With HSE06-D3(BJ)//r2SCAN+rVV10, we obtain for the reaction RuO4 → RuO4* (with its Ru=O added across a bond of the surface's Si, which opens) on a-SiO2 surface terminated by 4.1 Si-CH3 nm⁻² (1.45 nm² surface unit cell) (remark: not checked against measurements; its electronic state is in doubt; may include the release of crowding strain; one patch of a glass that a learned potential made; the slab may have a lower form) an energy change of reaction from isolated reactants to adsorbed products of 0.54 eV. With HSE06, we obtain for Li_Al–V_N in AlN (lowest-energy structure taken separately for each charge) (remark: not checked against measurements) a defect level E(+1/0) − Ev, hydrostatic strain with ΔV/V₀ = -1.5% of 1.793 eV, a defect level E(+1/0) − Ev, hydrostatic strain with ΔV/V₀ = +1.5% of 1.954 eV, a Fermi level above EV at which the stable charge state changes between +1 and 0, with -2% biaxial strain in the (001) plane of 1.838 eV, a Fermi level above EV at which the stable charge state changes between +1 and 0, with +2% biaxial strain in the (001) plane of 1.900 eV, a (+1/0) charge transition level above the VBM at -1% strain under uniaxial stress along [100], most favorable defect orientation of 1.876 eV and a (+1/0) charge transition level above the VBM at +1% strain under uniaxial stress along [100], most favorable defect orientation of 1.889 eV.